bare NiAl(110), recoil ejection of Al from the surface, kick along the outward normal to the Al atom, which has 6 Al-Ni and 4 Al-Al bonds to the surface and is outermost, 0.92 nm² cell at 0 K; r2SCAN molecular dynamics (remark: not checked against measurements; from the kinematics of one elastic head-on hit from behind, so not a sputtering threshold); minimum He ion energy to give the threshold recoil: 14.3 eV; minimum Ne ion energy to give the threshold recoil: 6.55 eV; minimum Ar ion energy to give the threshold recoil: 6.67 eV; minimum Kr ion energy to give the threshold recoil: 8.71 eV; minimum Xe ion energy to give the threshold recoil: 11.3 eV; minimum electron energy to give the threshold recoil: 73.6 keV
amorphous SiO2 of ordinary density, built by bond switching, one NH3 molecule, at one cell's bottleneck, in a ring of 9 Si and 9 O atoms, centred 2.46 Å from the nearest atom of the undisturbed glass, closest contact H to O 2.33 Å; PBE0-D3(BJ) on r2SCAN+rVV10 geometries (remark: not checked against measurements; the glass is a bond-switching model); barrier to permeation (highest point of the easiest path through the glass, relative to the free gas): 0.11 eV; barrier to diffusion (highest point of the easiest path through the glass, relative to the lowest site): 0.76 eV
pair of neutral Sc atoms in vacuum, lowest electronic state found, relative to the separate atoms; scalar-relativistic LDA (remark: not checked against measurements); interaction energy (1.8 Å apart): -0.830 eV; interaction energy (2 Å apart): -1.822 eV; interaction energy (2.2 Å apart): -2.018 eV
ZnTe in F-43m, cubic, slip by 1/6[11-2] on the (111) plane, in the glide set, with 2×10²⁰ free electrons per cm³; HSE06 on r2SCAN geometries (remark: not checked against measurements); unstable stacking fault energy (relaxed only along the normal): 609 mJ/m²; fault energy after the whole slip (relaxed only along the normal): 20.3 mJ/m²
bare Pt(111) surface, one impact of a neutral 14.3 eV Xe atom, incident at 45° from the normal, on a line that passes 0.97 Å from Pt at the top and 1.34 Å from Pt at the top, slab at 0 K, depths below the host's highest atom, negative above it; r2SCAN molecular dynamics (remark: one trajectory, not a mean); kinetic energy of the slab (at 316.6 fs): 2.38 eV
beta-Ga2O3 in C2/m, vacancy of Ga, on the Ga site with 4 O neighbours at a mean 1.84 Å, net spin 2 μB at charge -1 and 1 μB at charge -2, in a metastable form at charge -1; DD-r2SCAN (remark: one charge is never the lowest (negative U); such values missed their lab check); emission width at 0 K (electron capture at charge -1): 0.61 eV
Ir in Fm-3m, (111) surface; rev-vdW-DF2 (remark: not checked against measurements); work function: 5.74 eV; vs experimental value: Ir (fcc, Fm-3m): work function = 5.76 eV (single crystal, (111) face, field emission retarding potential)
gas-phase reaction B(vinyl)Cl2 → BHCl2 + C2H2; transition-state theory on ωB97M-V//PBE0-D3(BJ) (remark: not checked against measurements); log10 of the high-pressure rate constant in s⁻¹ (200 °C): -14.3; log10 of the high-pressure rate constant in s⁻¹ (300 °C): -9.5; log10 of the high-pressure rate constant in s⁻¹ (400 °C): -6.0